Computed values

an interstitial O2 molecule in amorphous InGaZnO4 (cooled at 270 K/ps), charge 0, as a triplet O2 molecule, with O bonded to no metal, and O bonded to no metal by DFT (r2SCAN) (remark: a learned potential made the glass) => internuclear separation of the bonded O–O pair 1.208 angstrom, highest local vibrational mode frequency of the defect (harmonic, frozen host) 1558 cm⁻¹, mean Bader charge on those oxygen atoms -0.05 e
HCOOH adsorbed on dried amorphous SiO2, with strained, exposed Si and 1.4 free OH per nm², coverage 0.69 per nm², intact by RPBE-D3//r²SCAN+rVV10 (remark: the same calculation in r2SCAN+rVV10 missed its lab check; one small patch, and a learned potential made the glass; the surface is metastable, as it has a lower form; at best metastable, as a reacted form is lower in r2SCAN+rVV10) => E_ad (negative values indicate attraction to the surface) -0.70 eV